DFT results

| Compound | Space group | System | Theory | Computed band gap Eg [eV] |
|---|---|---|---|---|
| SnGe₇C₂ | I-4m2, tetragonal | ε = +1.5% along [100], all other strain components zero | DFT-PBEsol | 0.0 |
| LuHI₂ | P6₃/mmc, hexagonal | +0.8% strain applied along the [11-20] axis | ωB97X | 8.1 |
| In₅GaN₅As | Cm, monoclinic | biaxial ε∥ = +2%, (001) plane | DFT-r2SCAN | 0.0 |
| CaMgSb | I4/mmm, tetragonal | -1% strain applied along the [001] axis | r²SCAN+rVV10 | 0.0 |
| α-CF₄ | C2/c, monoclinic | biaxial ε∥ = +0.5%, (001) plane | r²SCAN+D3(BJ) | 10.5 |
| Sn₃Te₄ | R-3m, rhombohedral | biaxial ε∥ = +0.75%, (0001) plane | DFT-HSE06 | 0.0 |
| LaCu₃As₂ | P-3m1, trigonal | lattice fixed to that of LaCu₃P₂ | vdW-DF | 0.0 |
| Nb3SnTe6 | P6322 | - | vdW-DF-cx | 0.0 |
| SrFe₂O₆ | P6₃/mcm, hexagonal | lattice fixed to that of SrRu₂O₆ | DFT-r2SCAN | 0.8 |
| MnFeGe | P63/mmc | at 6 GPa | DFT-r2SCAN | 0.0 |
| MoCl₆ | P-31m, trigonal | - | HSE06+D3 | 2.0 |
| LiN₃ | R-3m, rhombohedral | under +3.38% shear between [0001] and [1-100] | GW (G0W0 from r²SCAN) | 7.0 |